crystal, space group, case, functional, remark, result, measured
B4 ZnO, -, "Te replacing O (Te_O), total magnetic moment 1 μB for q = +1 and 0 μB for q = 0", HISS, such values missed their lab check, vertical emission energy if radiative (electron capture at charge +1) 1.43 eV; vertical photoionization energy (electron release from charge 0) 2.86 eV; vertical emission energy if radiative (hole capture at charge 0) 0.61 eV; vertical photoionization energy (hole release from charge +1) 2.03 eV, -
aqueous cleavage of the Si-C bond of Si(OH)2F-CH2SiH3 (a cluster model of SiC or SiCO) by water (helped by ethylenediamine), -, "plus 3 explicit H2O, etchant conc. 1 M, proceeding associatively", ωB97M-V/C-PCM//B3LYP-D4, this method missed its lab check, "Gibbs energy barrier at 25 °C (largest rise from the reactants or any minimum reached first) 124.8 kJ/mol; log10 of the Eyring rate per bond in s⁻¹ (25 °C, 1 mol/L of etchant) -9.1", -
Hf, "P6₃/mmc, #194", substitutional Mo impurity (Mo_Hf), optB86b-vdW on r2SCAN geometries, not checked against measurements, solution energy (against bulk Mo) 1.01 eV, -
Ni1 Si2, "Fm3̄m, #225", -, PBEsol on r2SCAN geometries, -, formation energy -0.5 eV per atom, formation enthalpy = -94.2 kJ/mol (298 K)
the aqueous cleavage of the Si-O bond of Si(C6H5)(OH)2-OSiH3 (a cluster model of a low-k film or a silane's monolayer) by water (helped by H3PO4), -, "3 further explicit waters, etchant at 1 mol/L, associative path", r2SCAN-D4/SMD//B3LYP-D4, this method missed its lab check; the change with temperature is unreliable, "log10 of the Eyring rate per bond in s⁻¹ (80 °C, 1 mol/L of etchant) 0.0; log10 of the Eyring rate per bond in s⁻¹ (160 °C, 1 mol/L of etchant) 0.2", -
hafnon (HfSiO₄), -, Gd replacing Hf (Gd_Hf), r2SCAN with HSE06 band edges, a further charge may be stable; this method missed its lab check, highest stable charge 0.00 e; lowest stable charge -1 e, -
β-Si₃N₄(0001) with respective NH₂ and NH surface densities of 6.0 and 6.0 nm⁻², -, "reaction N-H* + BEt3 → N-BEt2* + C2H6 (first ligand exchange), cell area 1.50 nm²", HSE06-D3(BJ)//r2SCAN+rVV10, not checked against measurements, "adsorption energy before reaction (negative if bound) -1.05 eV; reaction energy (from the separated reactants to the separated products) -1.57 eV; reaction energy (from the separated reactants to the adsorbed products, before desorption) -1.80 eV; desorption energy of the gaseous product 0.23 eV", -
monoclinic HfO2, P21/c, "interstitial Ni, net spin 1 μB at charge +1 and 0 μB at charge 0", DD-r2SCAN, a lower electronic state was found; such values missed their lab check, "relaxation energy (charge +1, from the geometry of charge 0) 1.84 eV; relaxation energy (charge 0, from the geometry of charge +1) 2.05 eV", -
COOH adsorbed on the MeCp-precovered Rh(211) surface (1.7 MeCp/nm²), -, supercell area of 1.78 nm², optB88-vdW//rev-vdW-DF2, the same calculation in rev-vdW-DF2 missed its lab check on clean surfaces; the layer has a lower arrangement that the search missed; the clean surface's cell may differ in width, change in adsorption energy from the clean surface (positive if weaker) -0.16 eV, -
"I-covered Au(100) at a coverage of 3.0 I atoms/nm², starting from the clean surface", -, 1.34 nm² supercell, r2SCAN+rVV10, -, mean Bader charge before the modification (surface Au bonded to 1 I of the added atoms) -0.05 e; mean Bader charge after the modification (surface Au bonded to 1 I of the added atoms) 0.01 e; mean length of the intact back bonds to Au before the modification (surface Au bonded to 1 I of the added atoms) 2.891 Å; mean length of the intact back bonds to Au after the modification (surface Au bonded to 1 I of the added atoms) 2.952 Å, -
shorted FeCAP made of (001)-oriented Pca21 HfO₂ and W(110) electrodes, -, "8 cation planes thick, bcc W strained to fit the film, abrupt single-domain model, polarization counted from cubic fluorite, with 1 O added for each outermost cation at its top interface, polarized away from the top interface, planes counted from the interface that the polarization points away from", r2SCAN+rVV10, not checked against measurements, density of states at the Fermi level in cation plane 7 0.0090 per eV per cation; density of states at the Fermi level in cation plane 8 0.25 per eV per cation, -
a 2-atom In cluster on Ir(111), -, lowest flat-lying form, r2SCAN+rVV10, -, shortest In-In distance within the cluster 3.22 Å; shortest distance to a surface Ir atom 2.78 Å; net Bader charge on the cluster 1.01 e; net Hirshfeld spin moment on the cluster 0.0 μB; adhesion energy against the free cluster frozen in this shape (positive if bound) 6.01 eV, -